Computed values

According to r2SCAN+rVV10, a freestanding sheet of NiS2 has an E_vac − E_CBM of 4.3 eV.

According to DFT-r2SCAN, a neutral vacant yttrium site (Va_Y) (site 2 of 2) in Al5Y4La [P4/mmm] (40-atom cell) has an average outward relaxation of the first-neighbor shell around the defect of -0.396 angstrom and a maximum change in position of a host atom of 0.434 angstrom.

According to r2SCAN+rVV10, a freestanding sheet of CdAt2 [R-3m] (2 layers) has a cleavage energy of 0.2 J m-2.

At the DFT (LDA) level, a freestanding sheet of WSSe [Pnnm] (2 layers) shows an E_vac − E_CBM of 4.0 eV.

According to optB88-vdW, InRh2La2 [P4/mbm] (remark: doubtful) has a density of states within about 0.2 eV of the Fermi energy of 0.580 states/eV per atom.

According to r2SCAN+SOC, the (101) surface of V8Mo [I4/mmm] (5.6 Å film) has a density of states within about 0.2 eV of the Fermi energy of 1.319 states/eV per atom.

According to DFT-PBEsol, GaAl3Sb4 [P-43m] has a B0 of 54 GPa.

At the r2SCAN+D3(BJ)+SOC level, MgZrPd [P31m] (remark: doubtful: the average over energy may be far from the value at the Fermi level itself, and can even change the other way) shows a density of states within about 0.4 eV of the Fermi energy of 0.791 states/eV per atom.

According to r2SCAN+D3(BJ)-ATM, oxygen replacing sulfur (O_S) in In2S2Te [I4_1md] (1 in 12) (remark: doubtful: it includes the strain energy of another functional's geometry) has a substitutional energy of -1.2 eV.

According to DFT-r2SCAN, BeZnHg3Te5 [Pm] has a hole effective mass mh* harmonically averaged over directions of 0.096 m₀, a median optical transition energy of 3.578 eV and a mixing energy relative to BeZn4Te5 and BeHg4Te5 in the R3m structure of 6.601 meV atom⁻¹.

At the DFT (LDA) level, molybdenum replacing vanadium (Mo_V) in AlV3Nb2 [R-3m] (1 in 12) shows a density of states within about 0.4 eV of the Fermi energy of 1.047 states/eV per atom.

At the DFT-HSE06 level, a (001)-oriented surface of rock salt PbPo (16.4 Å film) shows an average distance from each atom to its closest neighbor of 3.197 angstrom, a distance between the top and bottom atomic planes of the slab of 13.37 angstrom and a shortest nearest-neighbor distance of 3.124 angstrom.

According to DFT-r2SCAN, the (100) surface of Cd2Zn3Se5 [I-4m2] (4.1 Å film) has a surface energy of 0.3 J m-2.

According to DFT-PBEsol, AuCoFe2N [P4/mmm] has a density of states within about 0.4 eV of the Fermi energy of 0.982 states/eV per atom, a degree of spin polarisation around EF of -52.81 %, a maximum site-projected spin moment of 2.344 Bohr magnetons, a magnetocrystalline anisotropy energy E_MCA (positive favors an easy axis) of 0.043 meV atom⁻¹, a MCA energy density (+ easy axis, − easy plane) of 0.624 MJ/m³ and a mixing energy relative to Co3AuN and Fe3AuN in the Pm-3m structure of -10.27 meV atom⁻¹.

At the DFT-PBEsol level, a neutral copper interstitial defect (Cu_i) in KB2SbO6 [R-3] (40-atom cell, from the pure elements) shows a ΔEf of 3.2 eV.

According to BEEF-vdW, N substituting for S (site 4 of 4) in ZrMoS4 [P-3m1] (1 in 32) has a substitutional energy of 2.2 eV.

At the DFT-r2SCAN level, a neutral vacant platinum site (Va_Pt) (site 2 of 3) in AlGa3Pt4La2 [P-4m2] (30-atom cell, from the pure elements) shows a ΔEf of 1.7 eV.

At the optB86b-vdW+U level, silver replacing magnesium (Ag_Mg) in SnMg6O8 [Fm-3m] (1 in 24) shows a total spin magnetic moment of the cell of 0.998 Bohr magnetons and a maximum site-projected spin moment of 0.428 Bohr magnetons.

According to DFT-r2SCAN, CdHg3SSe3 [Amm2] has a density ρ of 7.138 g cm⁻³, an average distance from each atom to its closest neighbor of 2.622 angstrom, an a of 4.322 angstrom, a unit cell dimension b of 8.654 angstrom, a c of 12.23 angstrom and an average distance from Cd to its 4 nearest neighbors of 2.628 angstrom.

According to vdW-DF-cx, K2IrCl2Br4 [C2/m] has a density of states within about 0.2 eV of the Fermi energy of 0.859 states/eV per atom and a maximum site-projected spin moment of 0.000 Bohr magnetons.

According to DFT-r2SCAN, a neutral vacant zinc site (Va_Zn) in Al3ZnCu4 [Pmma] (32-atom cell) has a density of states within about 0.4 eV of the Fermi energy of 0.206 states/eV per atom.

At the PBEsol+DMFT level, PdTa2S6 [C2/m] shows a largest long-lived d-shell local moment in the paramagnetic state of 0.020 Bohr magnetons and a maximum short-time (τ = 0) d-shell moment of 0.850 Bohr magnetons.

According to PBEsol+DMFT, a (100)-oriented surface of VMnYSi2 [I-4m2] (7.6 Å film) has a calculated energy band gap of 0.0 eV.

According to MACE-MPA-0 (machine-learned potential), a neutral vacant iron site (Va_Fe) (next to 11 Fe and 3 Rh) in RhFe7 [R-3m] (32-atom cell, Fe-rich) has a ΔEf of 1.9 eV.